| formula | theory | remark | result |
|---|---|---|---|
| Sc$_2$Se$_3$(001) covered by ZnSe(110) | r2SCAN+rVV10 | - | work of separation 1.00 J/m²; minimum interfacial distance 2.43 Å; interfacial dipole energy 0.329 eV |
| P4/nmm TmOI(001) on P63mc ZnO(11-20) | r2SCAN+rVV10 | - | work of separation 0.474 J/m²; minimum interfacial distance 2.97 Å; interfacial dipole energy -1.06 eV |
| RbTmO$_2$(10$\bar{1}$4) covered by Nb$_2$B$_3$(010) | r2SCAN+rVV10 | this method failed a lab check: work of separation | work of separation 1.07 J/m² |
| AlN(11$\bar{2}$0) covered by AlGaN$_2$(100) [wurtzite (11-20)], lattice match 2 | r2SCAN+rVV10 | - | work of separation 5.49 J/m²; minimum interfacial distance 1.88 Å; interfacial dipole energy 0.173 eV |
| AlGaN$_2$(100) [wurtzite (11-20)] covered by 4H SiC(11$\bar{2}$0), lattice match 2 | r2SCAN+rVV10 | - | work of separation 4.53 J/m²; minimum interfacial distance 1.78 Å; interfacial dipole energy 1.16 eV |
| CaO(100) covered by YSb(100) | r2SCAN+rVV10 | this method failed a lab check: work of separation | work of separation 0.614 J/m² |
| SrTiO$_3$(100) covered by orthorhombic SrZrO$_3$(101), lattice match 2 | r2SCAN+rVV10 | - | work of separation 3.05 J/m²; minimum interfacial distance 1.95 Å; interfacial dipole energy -2.74 eV |
| Fe(110)–ZnWO$_4$(010) interface | r2SCAN+rVV10 | this method failed a lab check: a work of adhesion's change between two substrates | work of separation 1.52 J/m²; adhesion work (no more than twice the surface energy of the metal) 1.52 J/m²; equilibrium wetting angle θ$_{eq}$ 118 ° |
| ScAlN$_2$(010) [wurtzite (10-10)] covered by Ge(110), lattice match 2 | r2SCAN+rVV10 | - | work of separation 1.67 J/m²; minimum interfacial distance 1.93 Å; interfacial dipole energy 2.08 eV |
| Fm-3m ScS(100) on Cmcm TaB(111) | r2SCAN+rVV10 | - | work of separation 2.43 J/m²; minimum interfacial distance 2.29 Å; ΔΦ (ScS relative to TaB) -1.58 eV |
| Zn$_3$P$_2$(100) covered by rhombohedral BaTiO$_3$(11$\bar{2}$0) | r2SCAN+rVV10 | - | work of separation 1.12 J/m²; minimum interfacial distance 1.96 Å; interfacial dipole energy -1.51 eV |
| cubic ZnS(110) covered by SrTiO$_3$(110) | r2SCAN+rVV10 | - | work of separation 1.06 J/m²; minimum interfacial distance 2.02 Å; interfacial dipole energy -1.25 eV |
| CaS(100) covered by ScPd$_3$(100) | r2SCAN+rVV10 | this method failed a lab check: work of separation | work of separation 1.46 J/m² |
| W(110)–Ti$_2$N(110) interface | r2SCAN+rVV10 | - | work of separation 3.69 J/m²; adhesion work (no more than twice the surface energy of the metal) 3.69 J/m²; equilibrium wetting angle θ$_{eq}$ 93.3 °; film–substrate separation 2.00 Å |
| ScNiBi(100) covered by LiI(100), lattice match 3 | r2SCAN+rVV10 | - | work of separation 1.00 J/m²; minimum interfacial distance 2.69 Å; interfacial dipole energy -1.07 eV |
| InGaN$_2$(010) [wurtzite (10-10)] covered by hexagonal GaN(11$\bar{2}$0) | r2SCAN+rVV10 | - | work of separation 1.98 J/m²; minimum interfacial distance 1.54 Å; interfacial dipole energy -0.269 eV |